Calculated properties

CHCHCCHCHCHC* → CCHCHCHC* + C2H2* on Rh(100) by rev-vdW-DF2 (remark: this method missed its lab check) -> activation barrier from the adsorbed reactant 1.15 eV
the reaction Si2H6* → SiH3SiH2* + H* on Ir(211) precovered with 1.6 acac per nm², 1.82 nm² cell, acac: acetylacetonate by r2SCAN+rVV10//rev-vdW-DF2 (remark: the same calculation in rev-vdW-DF2 missed its lab check on clean surfaces' barriers; it may split as it lands; the layer has a lower arrangement that the search missed; the search may have missed a lower arrangement of the layer; the saddle is mainly another motion than the bond's breaking; a reactant or product has no intact minimum) -> activation barrier from the adsorbed reactant 0.01 eV